| Compound | Space group | System | Theory | Result |
|---|---|---|---|---|
| Sr3Ga2O6 | P21/c | (100) surface | r2SCAN | ionization potential 3.62 eV |
| Na2AuSb | Cmcm | - | HSE06 | calculated least direct gap 0.72 eV |
| AlCu₇ | Fm-3m, cubic | - | r2SCAN | net magnetic moment 0.00 μB per atom |
| EuSn₂Zn₂ | P4/nmm, tetragonal | (1 1 2)-oriented surface | r2SCAN+rVV10 | work function 4.12 eV |